GeRu2O5 (space group P-1), no spin; r²SCAN; crystallographic density Dx 6.65 g/cc; cohesive energy per atom 4.99 eV per atom
strontium ruthenium oxide (SrRu2O6) (space group Pnma); r²SCAN; magnetization M 0.0 μ_B/atom
Nb-V-Mn compound Nb4V3Mn11 (space group P-3m1); r²SCAN; largest atomic magnetic moment 2.97 Bohr magnetons; saturation magnetization 0.20 T; absolute value of the spin polarization at EF 6 %
titanium vanadium oxide (TiV2O6) (space group Pmn2_1); r2SCAN+U; calculated energy band gap 0.7 eV
calcium bismuth zirconium sulfide (CaBi2ZrS6) (space group P2/c); r²SCAN; magnetization M 0.0 μ_B/atom
SiB20P20 (space group I-4m2); r²SCAN; magnetization M 0.0 μ_B/atom
Zn2Ti2O5 (space group Cm); r2SCAN+U; volume 12 A^3/atom
Fe3Co2 (space group I4/mmm); r²SCAN; shear modulus μ 107 GPa; E-modulus 272 GPa
Si4C3NF (space group Pnma); r²SCAN; volume 11 A^3/atom
KCuTe3 (space group P21/m); r2SCAN+rVV10; crystallographic density Dx 4.83 g/cc; energy relative to competing phases 175 meV per atom; cohesive energy per atom 2.80 eV per atom; DOS(EF) 0.28 per eV per atom
Sc-Fe-Ir-Zn compound ScFe2Ir4Zn (space group P4/mmm), (112) facet; r²SCAN; surface energy γ 2.3 J/m^2
W-Bi compound WBi (space group Pnma); r2SCAN+rVV10; formation energy from the elements 0.9 eV per atom
In3SbS4 (space group I-42d); r2SCAN+rVV10; crystallographic density Dx 4.87 g/cc; energy relative to competing phases 80 meV per atom; cohesive energy per atom 3.47 eV per atom
TmB12C2(110) (space group Imma); r²SCAN; surface energy γ 2.4 J/m^2
Ti4Nb2Mn6Sn (space group R-3m); r²SCAN; largest atomic magnetic moment 2.92 Bohr magnetons; saturation magnetization 0.13 T; absolute value of the spin polarization at EF 6 %
MnFeSi5 (space group P2/m); r²SCAN; crystallographic density Dx 4.54 g/cc; energy relative to competing phases 71 meV per atom; cohesive energy per atom 4.61 eV per atom; DOS(EF) 0.37 per eV per atom